When a Zn atom (bonded to 4 O; 3.83 Å from the defect) at an O vacancy (charge 0; the missing O was bonded to 1 In and 3 Zn; nearest metals In at 1.7 Å, Zn at 1.8 Å, Zn at 2.1 Å, Zn at 2.5 Å and In at 3.3 Å) in amorphous In-Zn-O with In:Zn = 1:3 is calculated with r2SCAN (remark: not checked against measurements; a learned potential made the glass; it may ionize in a larger cell; with the core hole its sign may differ), the initial-state Zn 1s binding-energy shift (relative to its element's mean in the defect-free film) is -0.16 eV and the initial-state Zn 1s binding-energy shift (relative to the same atom without the defect) is 0.01 eV.